- yttrium oxyfluoride (0001)/cobalt disilicide (111) interface: r²SCAN+rVV10 (remark: an idealized interface; this method failed its lab check) inverse interface capacitance (electronic and ionic response) -7.1 m²/F, static EOT adder with relaxed ions -2.5 Å
- junction between gallium antimonide and AlSb0.9375As0.0625, (001) orientation, at the in-plane lattice constant of GaSb: HSE06+SOC conduction band offset ΔEc (positive if lower in GaSb) 0.419 eV, valence band offset ΔEv (positive if lower in AlSb0.9375As0.0625) 0.493 eV, computed energy gap of GaSb 0.589 eV, computed energy gap of AlSb0.9375As0.0625 1.502 eV
- copper disulfide (100)/calcium metaborate (001) interface: r²SCAN+rVV10 shortest film–substrate distance 2.15 Å, interfacial dipole shift 0.43 eV
- zirconium silicon sulfide (001)/tantalum disulfide (0001) interface: r²SCAN+rVV10 work of separation 0.37 J/m2, shortest film–substrate distance 3.25 Å, work function of ZrSiS minus that of TaS2 -1.29 eV
- InGaAs2(001) with a platinum monogermanide overlayer: r²SCAN with HSE06 band edges (remark: this method failed a lab check: a barrier's change between two contacts on one III–V crystal; this method failed a lab check: a barrier's change between two nitrides or other such compounds on Si or Ge) n-type barrier height 0.12 eV, p-type barrier height 0.40 eV
- Hf3Ge(100)/tungsten trioxide (001) contact: r²SCAN+rVV10 with HSE06 band edges (remark: this method failed a lab check: a barrier's change between two metals on one substrate) n-type barrier height -0.82 eV, p-type barrier height 2.48 eV
- lanthanum oxychloride (001)/Gd3BiO3(100) interface: r²SCAN+rVV10 with HSE06 band edges (remark: 4f levels left out) valence band offset ΔEv (positive if lower in Gd3BiO3) -5.19 eV, conduction band offset ΔEc (positive if lower in Gd3BiO3) -0.21 eV
- Pt3Te4(0001)/zirconium silicate (100) interface: r²SCAN+rVV10 shortest film–substrate distance 3.15 Å, interfacial dipole shift -0.11 eV
- gallium nitride (000-1) with a copper overlayer: r²SCAN with HSE06 band edges (remark: this method failed its lab check) n-type barrier height 2.39 eV, p-type barrier height 0.76 eV [experiment: Cu on GaN: Schottky barrier for electrons 1.35 eV (film, 5e+17 carriers per cm³, 298 K, sputtered Cu, corrected for ideality factor 1.2, I-V)]
- TiIr3(111)/iron diphosphide (010) interface: r²SCAN+rVV10 shortest film–substrate distance 2.27 Å, interfacial dipole shift -0.16 eV
- potassium(110)/Nb3B2(100) interface: r²SCAN+rVV10 work of separation 1.00 J/m2, shortest film–substrate distance 3.05 Å, work function of K minus that of Nb3B2 -1.54 eV
- TbZn(110)/FeCo(110) interface: r²SCAN+rVV10 work of separation 3.34 J/m2, shortest film–substrate distance 2.49 Å, work function of TbZn minus that of FeCo -1.28 eV